Formula	Symmetry	Theory	Volume-normalized absorption cross section of a small nanosphere in water (400–700 nm) [μm²/μm³]	Volume-normalized absorption cross section of a small nanosphere in water (700–1350 nm) [μm²/μm³]
NiRh$_3$As$_2$	Ibam	r2SCAN	12	4.1